DFT results

r2SCAN predicts that V_Cu^0 (site 3 of 3) in orthorhombic Sn2Cu5Ag (Pmm2) (32-atom cell, from the pure elements) has an energy of formation of 0.09 eV.

r2SCAN gives As_Nb^0 in tetragonal NbAs2 (I4/mmm) (27-atom cell, Nb-rich) (remark: doubtful: it includes the strain energy of another functional's geometry) an energy of formation of 4.55 eV.

LDA gives a neutral Se vacancy in Tl2Ga2SeTe3 (Fmm2) (32-atom cell, from the pure elements) an energy of formation of 2.22 eV.

PBEsol predicts that a neutral Cd-on-Te antisite (next to 4 Hg) in CdHg2Te3 (P3m1) (24-atom cell, from the pure elements) has an energy of formation of 1.45 eV.

WC gives H_i^0 in cubic Rh3Hf (Pm-3m) (32-atom cell, Rh-rich) (remark: doubtful: it includes the strain energy of another functional's geometry) an energy of formation of -0.86 eV.

PBEsol gives V_Sb^0 in tetragonal Al2AsSb (P-4m2) (32-atom cell, from the pure elements) an energy of formation of 2.72 eV.

PBE predicts that a neutral Si vacancy in TiSiGe (P2/c) (24-atom cell, from the pure elements) (remark: doubtful: it includes the strain energy of another functional's geometry) has an energy of formation of 1.90 eV.

PBE+D4 predicts that V_Be^0 in cubic LiBe2 (Fd-3m) (48-atom cell, Be-rich) (remark: doubtful: it includes the strain energy of another functional's geometry) has an energy of formation of 1.36 eV.